adsorbate-free Rh(111), surface Rh atom (bonded to 9 Rh, and to Cl and Ta of the adsorbate; 0.1 Å above the adsorbate-free surface's top heavy atom; one of 2 alike) beside the adsorbed product of the step TaCl5 → TaCl4* + Cl*, coverage 1.01 per nm²
functional: r2SCAN on r2SCAN+rVV10 geometries
remark: the product may have lower forms
ground-state q_Bader(Rh): -0.04 e
Bader charge of Rh with the core hole (hole charge included): -0.14 e